Relaxed structures from a DFT study of N on O's site near the interface of amorphous Al2O3 on amorphous In3GaZn2O8

They can include metastable forms and reference structures, such as a clean host or a free molecule. Learned potentials proposed many of the starting structures, and made any amorphous part.

A periodic cell (Al104Ga20In60NO315Zn40, charge -1), relaxed in HSE06:
540
Lattice="11 11 0 -11 11 0 0 0 26.1985" pbc="T T T"
O -3.461 9.467 0.237
O 7.54 9.472 0.238
O 0.332 10.059 0.2
O 0.33 21.063 0.204
In -2.766 3.525 0.405
In -2.762 14.532 0.4
O -5.48 7.184 0.603
O 5.529 7.186 0.601
In 2.582 3.748 0.659
In 2.579 14.746 0.662
Zn -4.063 11.229 0.803
Zn 6.939 11.236 0.801
Zn -7.403 11.337 0.771
Zn 3.603 11.338 0.776
O -1.755 5.166 1.016
Ga -5.267 5.301 1.045
O -1.759 16.177 1.024
Ga -5.26 16.306 1.046
In 3.464 7.466 1.1
O 1.312 7.708 1.126
In -1.615 9.093 1.074
O -5.007 14.195 1.129
O 5.988 14.189 1.139
In 3.454 18.466 1.097
O 1.301 18.707 1.135
In -1.624 20.086 1.088
O 3.87 5.22 1.406
In 0.104 6.005 1.415
O 3.863 16.222 1.413
In 0.104 16.998 1.436
Zn 0.05 2.405 1.616
Zn 0.057 13.406 1.623
O -1.823 2.255 1.711
O -7.736 9.669 1.746
O 3.272 9.669 1.746
O -1.818 13.267 1.706
O -7.702 13.028 1.917
O 3.292 13.038 1.916
Zn -9.673 9.716 1.956
Zn 1.334 9.706 1.958
O 1.055 3.958 2.267
O 1.041 14.978 2.278
O -1.532 7.484 2.384
O -5.141 11.132 2.42
O 5.871 11.142 2.414
O -1.54 18.489 2.413
O -2.14 10.503 2.566
O 8.864 10.498 2.58
O -10.136 11.791 2.579
O 0.869 11.791 2.575
O -4.469 5.67 2.739
Zn -2.529 5.723 2.724
O -4.471 16.672 2.748
Zn -2.535 16.728 2.73
In -5.635 13.128 2.768
In 5.352 13.126 2.786
O 3.92 7.245 3.149
O -7.101 7.26 3.149
Zn 4.132 5.172 3.421
Zn 4.117 16.174 3.422
Zn -2.128 2.703 3.549
Ga -0.671 11.071 3.51
Ga 10.328 11.08 3.515
Ga -8.651 12.54 3.484
Ga 2.351 12.533 3.486
Zn -2.128 13.707 3.542
O 0.582 6.487 3.585
In -6.753 9.434 3.589
O 0.253 9.433 3.627
In 4.249 9.435 3.594
O 0.562 17.495 3.62
O 0.253 20.435 3.643
O -1.557 4.488 4.011
O -3.839 12.958 3.952
O 7.157 12.957 3.963
O -1.566 15.494 4.027
Ga -0.793 7.721 4.092
O 6.146 8.927 4.146
Ga -0.806 18.731 4.128
O -4.871 8.928 4.179
In -3.75 10.7 4.157
In 7.254 10.698 4.16
O -6.258 14.503 4.164
O 4.732 14.514 4.184
In 0.654 4.429 4.307
Zn 2.32 7.102 4.309
O -7.489 11.334 4.292
O 3.572 11.375 4.274
In 0.642 15.423 4.327
Zn 2.306 18.09 4.306
O -0.967 1.472 4.623
In -4.572 6.898 4.576
In 6.422 6.915 4.594
O -0.962 12.477 4.603
O 2.678 5.264 4.839
O 2.659 16.256 4.837
O 1.773 2.577 4.895
O 1.765 13.569 4.894
O -2.472 7.123 4.968
O -2.466 18.144 5.013
O -8.069 8.689 5.234
O 2.936 8.724 5.188
Zn 1.167 9.457 5.431
Zn 1.177 20.486 5.402
O -2.19 10.175 5.581
O 8.819 10.168 5.599
In -4.702 13.888 5.618
In 6.309 13.874 5.635
O -4.143 4.988 5.672
O -4.161 16.005 5.683
O -0.195 8.075 5.855
O -0.172 19.104 5.904
In -2.034 4.993 6.05
Zn -6.688 11.514 6.05
O -4.677 11.493 5.983
O 6.347 11.47 6.002
Zn 4.326 11.47 6.065
In -2.054 15.983 6.063
In 3.127 14.866 6.213
In 3.093 3.911 6.265
O 0.104 4.863 6.266
O -5.839 6.933 6.251
O 5.211 7.01 6.312
O 0.094 15.865 6.292
Zn 1.163 1.598 6.539
In -1.822 12.046 6.477
In 9.146 12.046 6.497
Zn 1.171 12.569 6.555
O -6.503 13.404 6.607
O 4.512 13.37 6.605
O -2.892 13.948 6.738
O -2.885 2.95 6.756
In -2.108 8.391 6.817
O -9.828 10.659 6.887
O 1.072 10.654 6.89
In -2.132 19.415 6.863
Zn 0.468 6.565 7.066
In -7.11 8.244 7.119
Zn 0.36 17.58 7.074
In 3.804 8.192 7.189
Zn -5.134 5.472 7.303
Zn -5.142 16.503 7.325
O -0.405 2.039 7.5
O -0.406 13.066 7.496
O -1.659 6.415 7.629
O -6.681 10.275 7.596
O 4.309 10.253 7.62
O -1.667 17.42 7.646
O 2.12 2.828 7.782
O 2.131 13.822 7.754
N 1.814 7.716 7.886
O -3.816 8.736 7.942
O 1.785 18.755 7.868
In 6.427 10.75 8.022
In -4.553 10.752 7.986
O 4.173 4.718 8.087
O 7.25 8.79 8.097
O 4.178 15.707 8.065
Ga 0.945 20.465 8.237
Ga 0.967 9.408 8.255
O -2.636 11.559 8.37
O 8.362 11.564 8.408
In -6.983 13.527 8.706
In 4.015 13.535 8.703
In -3.203 13.762 8.843
O -0.798 20.138 8.81
O -4.169 4.84 8.915
O -0.834 9.195 8.866
O -5.037 12.708 8.924
O 5.971 12.732 8.891
In 7.784 13.784 8.86
O -4.184 15.807 8.92
In 0.356 2.995 9.129
In 0.372 14.036 9.102
Zn -2.348 5.603 9.245
O -6.613 8.002 9.205
O 4.515 8.036 9.337
Zn -2.391 16.603 9.254
O -1.569 3.84 9.742
Zn 2.176 7.282 9.726
O -1.564 14.856 9.702
In -4.434 8.123 9.837
O -9.15 9.625 9.845
In -7.019 10.076 9.846
Zn 2.26 18.499 9.819
O 1.788 9.74 9.886
In 3.908 10.064 9.865
In 6.572 8.217 10.01
O -7.699 12.033 9.966
O 3.313 12.08 10.013
In 4.815 16.21 10.036
In 4.835 5.218 10.053
In -1.684 11.053 10.13
O -4.915 10.145 10.161
O 6.038 10.288 10.235
In 9.28 11.084 10.184
O -0.093 1.279 10.335
O 1.759 3.771 10.43
O -2.51 7.2 10.418
Ga -0.859 8.072 10.386
O -0.159 12.38 10.39
O 1.811 14.766 10.392
O -2.507 18.187 10.441
Ga -0.86 19.047 10.352
O 0.514 17.905 10.644
O 0.464 6.896 10.745
Zn -9.438 11.431 10.667
Zn 1.514 11.497 10.667
O -6.41 14.26 10.714
O 4.629 14.269 10.7
Zn 5.955 12.511 10.881
Zn -5.028 12.651 10.927
O -3.017 12.655 10.86
O 7.98 12.671 10.897
O 3.171 6.287 11.044
O 3.198 17.317 11.049
O -5.004 6.514 11.134
O 6.008 6.457 11.214
O -1.177 20.509 11.528
O -1.18 9.527 11.563
Ga -8.039 13.832 11.575
Ga 3.008 13.799 11.554
In -1.73 13.915 11.841
In -1.815 2.976 11.914
In 1.369 5.322 11.908
In 1.413 16.315 11.852
O -7.274 9.523 12.016
O 3.705 9.547 12.042
Zn -3.158 6.428 12.166
In 4.445 7.494 12.241
Zn -3.142 17.34 12.166
In -6.526 7.473 12.289
O -8.889 12.352 12.31
O 2.104 12.363 12.319
O -0.153 14.994 12.446
O -0.191 3.983 12.508
O 6.222 8.583 12.642
O -3.004 15.487 12.642
O -3.031 4.576 12.688
O -5.627 12.205 12.692
O 5.333 12.245 12.69
O -4.788 8.53 12.753
Zn -5.477 10.32 12.794
Zn 5.477 10.353 12.78
O 2.913 15.129 12.838
O 2.876 4.133 12.873
O -0.97 1.405 13.324
Ga -1.093 8.971 13.33
O -0.96 12.418 13.342
Ga -1.1 19.956 13.305
O -2.316 7.584 13.544
O -2.334 18.572 13.511
Ga 0.853 1.453 13.607
Ga 0.862 12.457 13.62
In -8.544 9.431 13.653
In 2.443 9.432 13.664
O 0.606 19.38 13.747
O 0.604 8.384 13.788
O 3.422 7.521 13.997
O 0.877 16.669 14.016
O 3.4 18.514 14.009
O 0.851 5.666 14.06
Al -0.054 4.202 14.234
Ga -5.089 13.006 14.226
Ga 5.898 13.039 14.208
Al -0.046 15.212 14.171
Al -3.512 4.208 14.336
O -5.314 14.852 14.252
O 5.668 14.883 14.292
Al -3.475 15.173 14.306
Zn 3.869 4.47 14.377
Zn 3.831 15.473 14.387
O -3.293 13.387 14.519
O 7.708 13.412 14.468
In -3.883 8.517 14.618
In 7.09 8.509 14.556
O -9.643 10.951 14.555
O 1.355 10.96 14.574
O 6.331 10.448 14.674
O -4.646 10.463 14.7
O 0.946 2.867 14.777
O 9.415 9.933 14.82
O 0.95 13.892 14.765
O -1.589 9.934 14.855
Al 0.726 7.09 14.991
Al 0.736 18.085 14.955
O -1.535 15.465 15.102
O -1.528 4.445 15.207
In -1.837 12.076 15.237
In 9.157 12.081 15.22
O -3.715 5.676 15.416
O -3.719 16.663 15.372
O -7.945 9.369 15.726
O 3.058 9.37 15.731
Al 3.638 7.624 15.842
O 4.052 5.76 15.908
O -0.804 7.255 15.913
Al -7.373 7.624 15.856
O 5.622 7.669 15.932
O 5.253 12.57 15.937
O 4.039 16.766 15.921
O -0.806 18.25 15.864
Al -2.042 5.981 16.028
O -5.386 7.671 15.96
O -5.748 12.562 15.953
Al -2.038 16.964 15.969
O 1.928 6.878 16.227
O 1.911 17.876 16.222
O 3.017 3.522 16.305
Al -1.244 8.967 16.334
Al -9.182 10.52 16.256
Al 1.826 10.526 16.271
Al -4.843 11.062 16.32
Al 6.149 11.059 16.291
O 3.011 14.529 16.302
Al -1.248 19.959 16.294
Al 5.767 5.846 16.398
Al -5.249 5.851 16.423
Al 1.236 2.636 16.542
Al 1.23 13.646 16.526
O -2.931 8.458 16.644
O 8.066 8.471 16.605
O -0.608 2.054 16.712
Al 2.385 5.189 16.701
O -0.603 13.064 16.711
Al 2.372 16.194 16.712
O -3.16 11.395 16.815
O 7.828 11.409 16.783
O 0.286 9.729 16.943
O -8.934 12.128 16.882
O 2.059 12.143 16.89
O 0.279 20.719 16.928
O 0.656 4.328 17.037
Al -6.456 13.864 16.97
Al 4.54 13.866 16.964
O 0.65 15.325 17.054
O -5.268 15.181 17.239
Al -1.229 3.613 17.331
O 5.72 15.185 17.254
O -5.509 9.844 17.408
O 5.494 9.845 17.39
Al -1.22 14.601 17.374
Al -4.479 8.272 17.506
Al 6.532 8.276 17.478
O -2.114 5.199 17.619
O -2.111 16.182 17.562
O -2.956 13.901 17.826
O 8.035 13.91 17.802
O -7.161 7.753 17.873
O 3.851 7.752 17.863
O -4.403 6.415 17.987
O -4.387 17.416 17.962
Al -3.748 4.467 18.134
Al -3.737 15.467 18.118
O -8.419 10.259 18.227
O 2.587 10.266 18.223
Al -6.926 9.406 18.346
Al 4.079 9.407 18.333
Al 7.91 12.254 18.329
Al -3.087 12.249 18.353
O 2.538 5.314 18.454
O -6.801 13.036 18.466
O 4.199 13.037 18.46
O 2.534 16.317 18.464
Al 0.83 9.64 18.677
Al -8.463 12.135 18.712
Al 2.538 12.144 18.717
Al 0.821 20.635 18.667
O 1.426 2.587 18.774
O 1.427 13.591 18.806
Al 2.691 6.976 18.942
Al 2.687 17.977 18.958
Al 1.081 4.39 19.063
Al 1.083 15.391 19.081
O -0.798 3.519 19.152
O 1.315 8.021 19.163
O 6.8 8.56 19.236
O -4.539 11.636 19.168
O 6.463 11.639 19.155
O -0.8 14.518 19.178
O 1.308 19.019 19.166
O -4.205 8.559 19.259
O -0.859 9.12 19.273
O -0.861 20.119 19.274
O 0.032 5.785 19.444
O -1.678 11.912 19.373
O 9.315 11.913 19.354
Al -0.125 1.877 19.505
O -10.229 11.228 19.546
Al -0.12 12.876 19.531
O 0.025 16.782 19.453
O 0.778 11.229 19.559
Al -3.811 6.83 19.708
Al -3.81 17.833 19.688
O -3.532 4.766 19.886
Al -1.582 5.067 19.91
Al -0.355 7.465 19.906
O -3.522 15.77 19.872
Al -1.583 16.067 19.939
Al -0.358 18.466 19.91
O -2.096 6.836 20.026
Al -5.938 12.574 19.977
Al 5.066 12.574 19.971
O -2.098 17.836 20.027
O -6.494 9.393 20.14
O 4.509 9.393 20.128
Al -4.646 10.025 20.287
Al 6.357 10.024 20.272
Al -1.535 10.382 20.262
Al 9.463 10.387 20.253
O -7.673 11.911 20.407
O 3.333 11.915 20.406
O 3.409 6.808 20.544
O 3.408 17.811 20.557
O 1.814 4.335 20.893
O -5.093 6.425 20.888
O 5.908 6.424 20.869
O 1.812 15.342 20.909
O 7.95 10.239 21.049
O -5.107 13.868 20.975
O 5.888 13.866 20.977
O -3.049 10.24 21.059
O 0.429 1.93 21.25
Al -6.2 7.803 21.299
Al 4.8 7.801 21.287
O 0.428 12.926 21.272
Al -4.886 15.671 21.323
Al 6.113 15.667 21.329
Al -10.067 11.219 21.45
O -5.453 11.403 21.383
O 5.55 11.399 21.373
O -8.949 9.85 21.546
O 2.059 9.849 21.546
Al -7.233 10.512 21.478
Al 3.774 10.514 21.471
Al 0.937 11.214 21.461
O -1.19 4.665 21.604
Al 2.915 5.522 21.633
O 0.122 7.462 21.619
O -1.188 15.664 21.623
Al 2.915 16.526 21.65
O 0.121 18.46 21.624
O -0.608 10.433 21.737
O 10.387 10.441 21.73
O 6.138 8.825 21.949
O -4.864 8.832 21.962
Al 1.341 3.125 22.08
Al 1.344 14.125 22.091
O 4.332 4.602 22.209
O 4.33 15.6 22.219
Al -4.511 12.711 22.308
Al 6.489 12.706 22.308
Al 1.672 8.177 22.384
Al 1.667 19.182 22.389
Al 0.073 5.78 22.498
Al 0.077 16.783 22.514
O -7.409 8.297 22.585
O 3.594 8.286 22.578
Al -3.476 9.611 22.647
Al 7.521 9.611 22.637
O -2.854 13.323 22.697
O 8.146 13.324 22.69
O -3.848 4.877 22.838
O 1.848 6.322 22.788
O -3.847 15.88 22.834
O 1.85 17.331 22.803
Al -2.195 4.144 22.971
O -8.272 13.445 23.011
O 2.728 13.438 23.017
Al -2.199 15.139 22.982
O 0.592 4.065 23.324
O -7.049 10.943 23.284
O 3.955 10.939 23.28
O 0.602 15.069 23.335
Al -0.582 10.013 23.428
O -10.01 11.443 23.422
O 0.993 11.433 23.431
Al -0.588 21.02 23.421
O -2.06 8.923 23.459
O 6.989 11.107 23.543
Al -6.884 14.422 23.515
Al 4.116 14.415 23.518
O -2.062 19.927 23.452
O -4.007 11.107 23.553
O -1.24 5.908 23.732
O -5.443 13.405 23.686
O 5.557 13.401 23.688
O -1.234 16.913 23.745
O 0.711 8.821 23.853
Al -8.38 11.883 23.873
Al 2.624 11.874 23.876
O 0.704 19.829 23.857
O 4.963 6.449 24.081
O -6.037 6.456 24.084
Al -4.493 5.778 24.239
Al -6.905 7.92 24.214
Al 4.101 7.917 24.208
Al -4.49 16.782 24.237
Al -5.62 10.817 24.333
Al 5.383 10.818 24.331
Al -2.463 12.542 24.261
Al 8.543 12.555 24.258
Al -1.801 7.399 24.4
Al -1.802 18.408 24.4
O -1.679 3.377 24.598
O -1.193 11.336 24.558
O 9.806 11.339 24.554
O -1.676 14.377 24.603
O -3.494 7.136 24.829
O -5.662 9.116 24.807
O 5.343 9.114 24.8
O -3.494 18.142 24.825
Al 0.058 3.827 24.964
Al 0.061 14.828 24.972
O 2.779 8.052 25.343
O -7.013 14.389 25.298
O 3.987 14.392 25.301
O 2.769 19.054 25.347
Al 0.509 0.593 25.351
Al 0.513 11.592 25.355
O -8.673 11.612 25.546
O 2.331 11.609 25.549
O -4.43 4.641 25.592
Al 0.978 8.409 25.616
O -3.559 12.8 25.642
O 7.441 12.801 25.638
Al -5.338 13.579 25.588
Al 5.66 13.579 25.592
O -4.422 15.646 25.589
Al 0.967 19.413 25.622
O -0.783 7.784 25.775
Al -4.503 8.224 25.813
Al 6.501 8.229 25.812
O -5.834 11.764 25.821
O 5.166 11.764 25.819
O -0.792 18.794 25.782
O 0.421 2.308 25.851
O 0.428 13.308 25.856
O 1.008 4.918 25.973
O 1.007 15.919 25.982
